Calculations on the reaction BuSH → SH* + C4H9* (BuSH = butanethiol) on bare Cu(100) (1.01 nm² cell) with r2SCAN+rVV10 yield a C–S separation at the saddle point for the bond that breaks of 2.53 Å and a lower limit of the transition-state imaginary frequency of 231 cm-1. Calculations on the reaction BuSH → SH* + C4H9* (BuSH = butanethiol) on bare Ta(110) (1.23 nm² cell) with r2SCAN+rVV10 yield a C–S separation at the saddle point for the bond that breaks of 2.20 Å and a lower limit of the transition-state imaginary frequency of 243 cm-1. With r2SCAN+rVV10, we obtain for the reaction Et2S → C2H5S* + C2H5* (Et2S = diethyl sulfide) on Ru (0001), bare (1.01 nm² surface unit cell) a C–S separation at the saddle point for the bond that breaks of 2.25 Å and a lower limit of the transition-state imaginary frequency of 306 cm-1.